r²SCAN-D4/SMD//B3LYP-D4 with 12 explicit outer waters run on the aqueous equilibrium [Hg(NH3)2(H2O)2]²⁺ + NH3 ⇌ [Hg(NH3)3(H2O)2]²⁺ (remark: the same calculation in ωB97M-V/SMD missed its lab check; the method's mean absolute error on like measurements is 1.9 log units) finished: log K for binding at 25 °C = 2.1
HSE06 (partly with r²SCAN force constants) + T-matrix and Boltzmann transport run on cassiterite (SnO2), vacant O lattice site, charge state +2, free-carrier scattering neglected, directionally averaged (remark: the same calculation in r2SCAN missed its lab check on dopants that give free carriers; the defect's scattering is probably a little low; a lower structure may have been missed; this charge state may not be the stable one) finished: concentration of defects at which the phonon thermal conductivity at 300 K falls by 10% = 2.5e+19 per cm³, concentration of defects at which the phonon thermal conductivity at 300 K falls by 50% = 3.4e+20 per cm³
r2SCAN run on amorphous-phase In2O3, O atom (neighbours In at 2.04 Å (which has 4 O), In at 2.08 Å (6 O), In at 2.15 Å (5 O); 2.31 Å from the defect) at an O vacancy (charge 0; the missing O was bonded to 4 In; nearest metals In at 1.8 Å, In at 2.0 Å, In at 2.6 Å, In at 3.0 Å and In at 3.7 Å) (remark: not checked against measurements; a learned potential made the glass; it may ionize in a larger cell; with the core hole its sign may differ) finished: O 1s BE shift (initial state only) vs. mean O BE of the defect-free film = 0.49 eV, initial-state O 1s core-level binding energy shift relative to the same atom in the defect-free structure = 0.59 eV
B2GP-PLYP-D3(BJ)//ωB97X-D3(BJ) run on gas-phase DI channel e⁻ + FeI(CO) → 2e⁻ + Fe(CO)⁺ + I (remark: not checked against measurements) finished: 0 K thermochemical threshold energy = 10.38 eV